{"formula": "SrCu2Sb2 (strontium copper antimonide)", "sg": "P4/nmm", "case": "(1 0 0) face, 6.9 Å thick", "xc": "r2SCAN", "remark": "doubtful: it includes the strain energy of another functional's geometry", "surface energy γ [J/m²]": 0.66}
{"formula": "Ru3Ga", "sg": "I4/mmm", "case": "(100) surface, 7.4 Å film", "xc": "r2SCAN", "surface energy γ [J/m²]": 2.54}
{"formula": "K-Hg compound KHg2", "sg": "Imma", "case": "(1 0 0) face, 5.1 Å thick", "xc": "PBEsol", "surface energy γ [J/m²]": 0.31}
{"formula": "FeSi-type CoGe(0 0 1) surface", "case": "11.6 Å thick", "xc": "PBEsol", "remark": "doubtful: it includes the strain energy of another functional's geometry", "surface energy γ [J/m²]": 1.64}